Simulation summary

* KNiRhCl6 (space group P312), neutral Ni self-interstitial, 27-atom cell: WC total magnetization of the cell 6 Bohr magnetons, maximum local spin moment 1.370 Bohr magnetons
* La2NbO5 (space group I4/m), Fe-for-Nb substitution, 1 in 4: EV93 total magnetization of the cell 3.001 Bohr magnetons, maximum local spin moment 2.460 Bohr magnetons
* Ga2BiSbO8 (space group Cmmm), neutral Ga antisite on the Bi site, 48-atom cell: r2SCAN+D4 total magnetization of the cell 1.999 Bohr magnetons, maximum local spin moment 0.688 Bohr magnetons
* zinc-blende ZnS, Ag-for-Zn substitution, 1 in 27: PBEsol+D3(BJ) (remark: doubtful) total magnetization of the cell 0.247 Bohr magnetons, maximum local spin moment 0.042 Bohr magnetons